compound & space group & case & method & remark & result \\
\hline
monoclinic hafnium molybdenum tin sulfide HfMoSn2S8 & C2/m, #12 & - & MACE-MPA-0 (machine-learned potential) & without LO-TO splitting & highest Γ-point phonon frequency 315 cm-1 \\
cubic Pd-Ag-Zn compound Pd2AgZn & Fm-3m, #225 & - & HISS & - & V/N 15.2 Å³/atom \\
CoSnCl5F & P1 & at 2 GPa & HISS & - & total magnetic moment per atom 0.38 μ_B/atom \\
orthorhombic Zr4C3N & Cmmm, #65 & - & TM & - & V/N 12.7 Å³/atom \\
trigonal ordered Sc0.5In0.25Ga0.25N & P3m1, #156 & uniaxially strained by +0.8% along [0001] & PBEsol & - & calculated E_g 1.40 eV \\
Heusler TiRu2Al & - & - & OFR2 & - & E_form -0.77 eV/atom \\
rhombohedral potassium hexafluorotantalate & R-3, #148 & - & r²SCAN & doubtful & effective mass of electrons 8.01 m_0 \\
WAs2 & C2/m & +3% uniaxial strain along [010] & PET-OMat-S (machine-learned potential) & without LO-TO splitting & highest Γ-point phonon frequency 283 cm-1 \\